Calculated properties

crystal; symmetry; system; theory; result
Na3ReO5; P3121, no. 152; -; r2SCAN shifted to the HSE06 gap; "static index of refraction (electronic only) 1.91; ε_inf 3.64; index of refraction at 589 nm 1.97; birefringence in the long-wavelength limit 0.005; optical birefringence at 589 nm 0.006; Abbe number Vd 20"
Eu(BH4)2; Pbcn, no. 60; -; r²SCAN; net magnetic moment μ 0.64 Bohr magnetons per atom
SrAuAl2; Cmcm, no. 63; -; r²SCAN; bulk elastic modulus 56 GPa
KMgAlSb2; C2/m, no. 12; 121Sb Mössbauer effect; r2SCAN+rVV10; ⟨δ⟩ relative to InSb 0.91 mm/s
CsC6HO4Cl2·2H2O; P21/c, no. 14; -; r2SCAN + spin-orbit coupling; "spin-splitting energy ΔE (VB) 0.00 meV; linear-in-k valence-band spin-splitting parameter 0.00 eV Å; spin-splitting energy ΔE (CB) 0.00 meV; conduction-band spin-splitting coefficient α 0.00 eV Å"
PdCuAl3; P3m1, no. 156; -; r²SCAN; V/N 15.3 Å3/atom
SrNi2Sn; P63/mmc, no. 194; -; r²SCAN; "bare plasma frequency ωpl 4.91 eV; Fermi-surface rms average of vF 5.91 ×10⁵ m/s; λ × ρ0 12.6 ×10⁻¹⁶ Ω m²; plasma frequency along the direction where it is lowest 1.89 eV; maximum plasma frequency 5.87 eV; resistivity × MFP along the best axis 8.95 ×10⁻¹⁶ Ω m²"
Fe2SnBr6Cl2; P-3; -; r2SCAN+U+rVV10; valence-band separation Ev1 − Ev2 within the VBM spin channel 0.70 eV
TlSrVO4; P212121, no. 19; -; r2SCAN shifted to the HSE06 gap; "refractive index n along [100] at λ = 589 nm 2.17; refractive index along the b axis at 589 nm 2.18; refractive index along the c axis at 589 nm 2.16"
ScCrRh14; P4/mmm, no. 123; -; r²SCAN; "Sc 3d electron count per atom (filled states) 1.8; occupied Sc 3d band centre relative to EF -2.69 eV; Cr 3d electron count per atom (filled states) 4.8; occupied Cr 3d band centre relative to EF -2.16 eV; Rh 4d electron count per atom (filled states) 8.2; occupied Rh 4d band centre relative to EF -2.98 eV"
Ti2FeSb; P21/m, no. 11; -; r²SCAN; electronic density of states at the Fermi level N(EF) 0.53 per eV per atom
BiAsO3; P21/m, no. 11; -; r2SCAN+rVV10; calculated band gap Eg 1.90 eV